Computed values

Formula	System	Theory	Remark	Result
H-precovered Si(001)-(2×1), reaction site excepted, with one Ge atom in the subsurface directly under the site	reaction Cl* + H* → HCl(g) (recombinative desorption) at neighbouring atoms of two dimers in one row (Si-Cl and Si-H), cell cross-section 2.36 nm² parallel to the surface	r2SCAN+rVV10	-	ΔZPE‡ -0.08 eV; zero-point vibrational energy (ZPVE) correction to the reaction energy for forming the separated products -0.08 eV
otherwise chlorine-terminated Si(001) 2x1 surface	reaction AsH3(g) → AsH2* + H* (dissociative adsorption) at the two atoms of one dimer (bare Si and bare Si), cell cross-section 2.36 nm² parallel to the surface	r2SCAN+rVV10	-	ΔZPE‡ (transition state minus adsorbed state) -0.09 eV; ΔZPE of the transition state relative to the separated reactants 0.00 eV; zero-point vibrational energy (ZPVE) correction to the adsorption energy of the reactant before it reacts 0.09 eV; zero-point correction to ΔE_rxn, from the separated reactants to the product 0.07 eV
otherwise H-covered Ge(110)	reaction SiH2Cl* → SiH* + HCl(g) (elimination from an adsorbed fragment; the group's Cl leaves with one of its own H atoms) at two bonded surface atoms (Ge-SiH2Cl and Ge-H), 1.36 nm² cell	r2SCAN+rVV10	-	ΔZPE‡ -0.13 eV; zero-point vibrational energy (ZPVE) correction to the reaction energy for forming the separated products -0.10 eV
α-cristobalite SiO2(101) with 4.9 single silanols per nm²	etch step (*O)3SiBr + HF(g) + H2O(g) → (*O)3SiF + HBr(g) + H2O(g) (HF replacing Br, with H2O as the proton's relay), 1.63 nm² cell	r2SCAN+rVV10	the saddle covers only part of the step	ΔZPE‡ (relative to the adsorbed state) 0.03 eV; ZPE(TS) − ZPE(separated reactants) 0.21 eV
bare WZ ZnO (101̄0) surface	etch step PF3(g) → F (on 2 Zn) + PF2 (on 1 O and 1 Zn) (PF3 breaking its P-F bond), computational cell spanning 1.34 nm² in the surface plane	r2SCAN+rVV10	the path starts from an adduct; the saddle covers only a later part of the step	zero-point correction to the activation barrier (from the start of the path) 0.00 eV
bare SrO-terminated tetragonal SrTiO₃(001)	etch step CH3Cl(g) → CH3 (on 1 O and 1 Sr) + Cl (on 2 Sr) (CH3Cl breaking its C-Cl bond), simulation cell with a 1.21 nm² cross-section parallel to the surface	r2SCAN+rVV10	-	zero-point energy correction to the activation barrier, relative to the adsorbed state -0.01 eV; zero-point correction to the apparent activation barrier, measured from the separated reactants 0.02 eV; ΔZPE_ads (before reaction) 0.03 eV; change in zero-point energy from the separated reactants to the product 0.03 eV
β-Si₃N₄(0001) terminated with 6.0 NH₂ and 6.0 NH groups per nm²	reaction N-SiH2(NEt2)* + N → N-SiH2(NEtCHMe)* + NH (hydrogen abstraction by a radical; following N-H* + SiH2(NEt2)2 → N-SiH2(NEt2)* + HNEt2; the grafted Si is bonded to one NH of the surface), calculated in a cell of 1.50 square nanometers	r2SCAN+rVV10	-	zero-point correction to the barrier height measured from the adsorbed reactants -0.16 eV; zero-point energy of the transition state relative to that of the isolated reactants -0.16 eV; ZPE correction to the reaction energy from separated reactants to separated products -0.17 eV